At the PBEsol level, Ag4PdAuSn2 in Pm shows a mean atomic volume of 17.7 Å³ per atom.
According to PBEsol, Ga3AlP2Sb2 in Amm2 has a mean atomic volume of 24.6 Å³ per atom.
According to rSCAN, VTaC2 in R-3m has a mean atomic volume of 10.1 Å³ per atom.
According to PET-OMAD-S (machine-learned potential), HfMo5N6 in C2/m has a mean atomic volume of 10.1 Å³ per atom.
According to PET-OMAD-S (machine-learned potential), WMoO6 in P4mm (-1% biaxial strain in the (001) plane) has a mean atomic volume of 13.8 Å³ per atom.
According to PBE, HfWO5 in Pmm2 has a mean atomic volume of 13.7 Å³ per atom.
According to PBEsol, Pt2In3 in P-3m1 has a mean atomic volume of 19.8 Å³ per atom.
According to PET-OMat-S (machine-learned potential), TiNb2MoN4 in P-3m1 has a mean atomic volume of 10.5 Å³ per atom.